Simulation summary

Task: estimate the MPB, on r²SCAN with the gap of HSE06 result for Sr2ZnN2 (space group I4/mmm).
Answer: smallest centre-to-centre separation of a waveguide pair at λ = 1550 nm 1554 nm

Task: estimate the HSE06 result for Al2 As2 O7 Sr1 (space group R32) (remark: without LO-TO splitting).
Answer: highest Γ-point phonon frequency 1050 cm⁻¹

Task: estimate the r2SCAN result for the (10-11) surface of CeGaSbO6 (space group P312) (remark: may be polar).
Answer: surface energy σ 1.14 J/m2

Task: estimate the r²SCAN+rVV10 result for Cs1 Te5 Tl1 (space group Cmcm).
Answer: K_0 18 GPa

Q: What does r2SCAN give for Al2GeSe (space group I-42d)?
A: The E_f is -0.44 eV/atom.

Q: What does PBEsol give for Al2 In1 N3 (space group Cmc2₁)?
A: The ρ is 4.91 g/cc.

Task: estimate the G₀W₀@r²SCAN result for Bi2 Sn2 Te5 (space group P-3m1).
Answer: onset energy of fast electron-initiated impact ionization (G0W0) 3.26 eV, calculated G0W0 band gap used for the impact ionization rates 0.75 eV, fast impact ionisation onset E_onset for holes (G₀W₀) 3.1 eV and G0W0 quasiparticle lifetime of electrons 15 eV above the conduction band minimum 0.43 fs

Task: estimate the HSEsol result for Cd1 Mg1 Te4 Zn2 (space group I-42m).
Answer: total magnetic moment per atom 0.00 μB/atom

Q: What does r2SCAN give for Ga2 Ge1 Se1 (space group I-42d)?
A: The calculated lowest direct bandgap is 0.81 eV.

Q: What does r2SCAN give for Gd1 O4 V1 (space group I4₁/amd)?
A: The E_f is -3.25 eV/atom.

Task: estimate the r2SCAN result for a (110)-oriented surface of F4 Li2 Zn1 (space group Imma).
Answer: surface energy σ 0.54 J/m2

Task: estimate the r²SCAN, with independent particles result for Au4 Ga2 Na1 (space group P2₁/c).
Answer: extinction coefficient κ of the film at a wavelength of 193 nm 1.46 and 193 nm refractive index (RI) of the film 1.23

Task: estimate the rev-vdW-DF2 result for ScSe3 (space group Cmcm).
Answer: cell volume per atom 21.1 Å³ per atom

Q: What does Ziman's formula (on r²SCAN's electron-phonon coupling, with PBEsol's spin-orbit correction) give for HfB12 (space group Fm-3m)?
A: The relative increase in electron-phonon resistivity with temperature at room temperature in r²SCAN (spin-orbit correction included, if any) is 0.372 % per K.

Q: What does r2SCAN give for Ag2 Hg1 Se4 Si1 (space group I-42m)?
A: The E_f is -0.32 eV/atom.

Task: estimate the HSE06 result for Ag2 Al1 Ga1 O4 (space group P-3m1).
Answer: total magnetic moment per atom 0.00 μB/atom